[r2SCAN meta-GGA] Ba1 Ca1 Mg1 Zn1 (space group F-43m, #216), neutral Ca-on-Mg antisite defect, 32 atoms/cell: mean outward shift of the defect site's first shell of neighbours = 0.125 Å, largest shift of a host atom = 0.168 Å
[SevenNet-0 (machine-learned potential)] LiSb3O4Cl2 (space group Amm2) (remark: without LO-TO splitting): top optical phonon = 542 cm⁻¹
[DFT (PBEsol)] ScSe (space group P63/mmc), neutral B interstitial, 36-atom cell: density of states within about 0.4 eV of the Fermi level = 0.660 states/eV per atom
[r2SCAN meta-GGA] (001)-oriented Ge1 Pt1 Sc1 surface (space group Pnma, #62), 14.8 Å thin film: mean distance to the nearest neighbour = 2.585 Å, distance between the film's outermost nuclei = 13.49 Å, shortest distance between two atoms = 2.460 Å
[SevenNet-0 (machine-learned potential)] Bi3 O1 Se3 (space group P63/m, #176), Cl atom occupying an O lattice site, on 1 of 4 sublattice sites: substitution energy = 0.98 eV
[PET-OMat-S+D3(BJ) (machine-learned potential)] Ga1 In1 Se3 (space group C2/m, #12), sheet, thickness of 2 layers: cleavage energy = 0.37 J/m²
[PBEsol+DMFT] Ga5 Mn6 (space group P63/mmc, #194), Al atom occupying a Ga lattice site (next to 9 Mn), on 1 of 20 sublattice sites: largest lasting moment of a d shell in the paramagnet = 2.099 μB, largest instantaneous moment of a d shell = 2.741 μB
[PET-MAD-S 1.6 (machine-learned potential)] K2MgZrSe3S (space group Pm): transverse speed of sound in a polycrystal = 2.674 km/s, elastic Debye temperature = 300.6 K
[HISS] Mg5 Si3 (space group I4/mcm, #140), Zn atom occupying a Mg lattice site (5-fold site), on 1 of 40 sublattice sites (remark: doubtful: the cells may differ in a second way, such as a distortion that only some of them made, so their differences needn't come from the stated change): density of states within about 0.4 eV of the Fermi level = 0.250 states/eV per atom
[BEEF-vdW] As2 Bi1 Sb1 Y4 (space group P2/m, #10): theoretical band gap = 0.00 eV
[PBEsol+DMFT] Ba2LaFe3O9 (space group P-3m1): largest lasting moment of a d shell in the paramagnet = 4.128 μB, largest instantaneous moment of a d shell = 4.236 μB
[DFT (PBEsol)] SrRhGe2Si (space group I4mm), neutral Sr vacancy, 45-atom cell: density of states within about 0.4 eV of the Fermi level = 0.399 states/eV per atom
[WC] (010)-oriented Rh2 W1 surface (space group Pnma, #62), 4.3 Å thin film: work function = 4.80 eV
[HSE06 hybrid DFT] MgAgCu2, (100) film, about 10 Å thick ({110} on the underlying tetragonal axes), with In for the outermost Ag: work function = 3.87 eV
[r2SCAN meta-GGA] As6 La5 Y1 (space group C2/m, #12): density of states within about 0.4 eV of the Fermi level = 0.092 states/eV per atom
[TASK] Bi1 Lu1 O3 (space group Pnma, #62): theoretical widest gap near the Fermi level = 4.198 eV, theoretical gap between filled and empty levels = 4.198 eV
[HSE06 hybrid DFT] Sn2Ge6Se3Te5 (space group Pm): theoretical gap between filled and empty levels = 0.000 eV
[DFT (PBEsol)] Cd4 Cs2 K1 Rb1 Sb4 (space group C2/m, #12): energy of formation = -0.37 eV per atom
[HSE06 hybrid DFT] (10-10)-oriented Cu1 Pt3 surface (space group R-3m, #166), 6.3 Å thin film: work function = 5.61 eV
[HSE06 hybrid DFT] Al1 As4 In3 (space group P3m1, #156), neutral In-on-Al antisite defect, 32-atom host supercell, chemical potentials taken from the elemental phases (remark: doubtful: it includes the strain energy of another functional's geometry): defect formation energy = 0.35 eV
[r2SCAN+rVV10] MnSn2O2Cl2 (space group C2/m), sheet, 2 layers (remark: not the ground state): ionization potential = 5.32 eV
[PBEsol+DMFT] TiRu2NiAl2 (space group P4mm): largest lasting moment of a d shell in the paramagnet = 0.056 μB, largest instantaneous moment of a d shell = 1.558 μB, mass enhancement of the quasiparticles = 1.139
[DFT-LDA] SiC2N4 (space group Pn-3m), Cu substituting for Si, 1 in 4 (remark: doubtful: it includes the strain energy of another functional's geometry): substitution energy = 7.71 eV
[DFT (PBEsol)] (110)-oriented C2 Ge3 surface (space group Imm2, #44), 4.9 Å thin film: work function = 4.45 eV
[r2SCAN meta-GGA] (100)-oriented I5 K2 Mn1 surface (space group I4mm, #107), 8.3 Å thin film: electron affinity = 5.56 eV
[DFT (PBEsol)] BaPt3Cu2 (space group P6/mmm), La substituting for Ba, 1 in 6: density of states within about 0.4 eV of the Fermi level = 0.490 states/eV per atom
[r2SCAN meta-GGA] Sb1 Te1 Y2 (space group R-3m, #166), neutral Te-on-Sb antisite defect, 28-atom host supercell, chemical potentials taken from the elemental phases: defect formation energy = -0.19 eV
[HSE03] (110)-oriented Ag1 Pd2 Zr1 surface (space group P4/mmm, #123), 9.7 Å thin film: density of states within about 0.2 eV of the Fermi level = 0.366 states/eV per atom
[r2SCAN+rVV10+SOC] Cd1 S2 Se2 Zn3 (space group Cm, #8), In atom occupying a Cd lattice site, on 1 of 4 sublattice sites (remark: doubtful: it includes the strain energy of another functional's geometry): substitution energy = 1.40 eV
[HSE06 hybrid DFT] (10-10)-oriented Cu3 Sr1 surface (space group P63/mmc, #194), 10.8 Å thin film (remark: doubtful): density of states within about 0.2 eV of the Fermi level = 0.345 states/eV per atom
[HSE06 hybrid DFT] MgAg2SnSe4 (space group I-4), Pb substituting for Sn, 1 in 4 (remark: doubtful: it includes the strain energy of another functional's geometry): substitution energy = 0.89 eV
[GAM] (110)-oriented Al2 In1 Ni3 surface (space group P4/mmm, #123), 6.2 Å thin film (remark: doubtful: it includes the strain energy of another functional's geometry): surface energy = 1.74 J/m²